Compound; Symmetry; System; Functional; Result
ilmenite cadmium metastannate; -; -1.2% strain applied along the [1-100] axis; PBEsol; electron band mass 0.17 m0
In2LaCsCl6; R3; -; PBEsol; "hole eff. mass (directional harmonic avg.) 1.288 m0; polycrystalline shear modulus in the Voigt-Reuss-Hill approximation 1.94 GPa; aggregate Young's modulus Y (VRH) 5.53 GPa; elastic stiffness coefficient c11 19.90 GPa; elastic stiffness coefficient c12 17.76 GPa"